First-principles data

r2SCAN on HSE06 geometries predicts that Y on Al's site next to Zn on Al's site in wurtzite AlN (P63mc) (charge 0, spin 1/2, about Cs symmetry, nucleus: N with 4 Al at 1.85 to 1.91 Å, 2.85 Å from the atom with the most spin, mean of 2 alike) has a ¹⁴N quadrupole coupling constant e²qQ/h of -0.37 MHz and a Voronoi atomic spin population ρ of 0.023 electrons.
r2SCAN on HSE06 geometries predicts that the complex formed by oxygen at the nitrogen position and a vacancy on the boron sublattice (ON–VB) in zinc-blende boron nitride (charge -1, spin 1/2, about Cs symmetry, nucleus: N with 3 B at 1.47 to 1.49 Å, 2.74 Å from the atom with the most spin, mean of 2 alike) has a ¹⁴N quadrupole coupling constant e²qQ/h of -2.37 MHz and a Voronoi atomic spin population ρ of 0.112 electrons.
HSE predicts that interstitial Ru in wurtzite GaN (P63mc) (charge +1, spin 1/2, about Cs symmetry, nucleus: N with 4 Ga at 1.92 to 2.03 Å and 1 Ru at 2.50 Å, 2.5 Å from the atom with the most spin) (remark: this charge is never the stable one; the sign means little, as η is near 1) has a ¹⁴N quadrupole coupling constant e²qQ/h of -0.35 MHz and an asymmetry parameter of the electric-field-gradient (EFG) tensor of 0.98.